- Ir(111) on ZnTiO3(0001) (ilmenite structure): r2SCAN+rVV10 with HSE06 band edges n-SBH 2.45 eV
- baryte-structured BaSO₄(001)/Co(0001) interface: r2SCAN+rVV10 with HSE06 band edges n-SBH 4.00 eV
- Bi(0001) on LiCl(001) (rock salt structure): r2SCAN+rVV10 with HSE06 band edges n-SBH 3.90 eV
- GaAs(001) covered by TaIr: r2SCAN with HSE06 band edges (remark: this method failed its lab check) n-SBH 0.48 eV, p-SBH 0.75 eV
- La-terminated X1 oxyorthosilicate-structured La₂SiO₅(010)/NiAl(110) interface: r2SCAN+rVV10 with HSE06 band edges n-SBH 2.13 eV
- CuZn(110) contact to 1L-phosphorene: r2SCAN+rVV10 with HSE06 band edges (remark: this method failed a lab check: a barrier's change between two contacts, against spectra) n-SBH 0.491 eV, p-SBH 1.026 eV
- Pt(001) on AlN(10−10) (wurtzite structure): r2SCAN+rVV10 with HSE06 band edges n-SBH 3.65 eV [observed: Pt on AlN: Schottky barrier for electrons 0.9 eV (film, 293 K, apparent barrier, ideality factor 5.5, inhomogeneous interface, 2 nm GaN cap, Si-doped, I-V)]
- ZrGa on Si(110): r2SCAN with HSE06 band edges (remark: this method failed its lab check) n-SBH 0.24 eV, p-SBH 0.88 eV
- CrSi on GaSb(001): r2SCAN with HSE06 band edges (remark: this method failed a lab check: a barrier's change between two contacts on one III–V crystal; this method failed a lab check: a barrier's change between two nitrides or other such compounds on Si or Ge) n-SBH 0.23 eV, p-SBH 0.31 eV
- a-P₀.₅Ti₀.₅O₁.₉₃N₀.₂₁/GaN interface: r2SCAN with hybrid band edges (remark: a learned potential made the glass; this method failed a lab check: barrier for electrons) conduction band discontinuity (insulator relative to the semiconductor) 1.716 eV
- Si(111) covered by C₄₉-TiSi₂, with interfacial Hf: r2SCAN with HSE06 band edges (remark: this method failed its lab check) n-SBH 0.46 eV, p-SBH 0.65 eV
- Ni in place of Ti at the interface of TiSi(111) on Si(001), 1.12×10¹⁴ per cm²: HSE06 hybrid DFT (remark: another sort of site lies lower; an idealized interface; the same calculation in r2SCAN failed its lab check) n-type Schottky barrier height 0.53 eV, φB,p 0.62 eV